Computed values

InY[Ir(CN)6]2 framework at an applied strain of +0.1% by r²SCAN-D4 → elastic stiffness under uniform volumetric strain 34.3 GPa, H2O binding strength 44.5 kJ mol⁻¹, theoretical density 2.38 g/cm3